| formula | symmetry | method | E<sub>f</sub> [eV atom⁻¹] | observed |
|---|---|---|---|---|
| Cu<sub>9</sub>Al<sub>4</sub> | P-43m, no. 215 | r²SCAN | -0.2 | formation enthalpy = -294 kJ/mol (298 K) |
| D022 NbPd<sub>3</sub> | - | r²SCAN | -0.4 | - |
| TbW2Si2C | P4/mmm | r²SCAN | -0.4 | - |
| Ta4N5 | I4/m | PBE | -1.1 | - |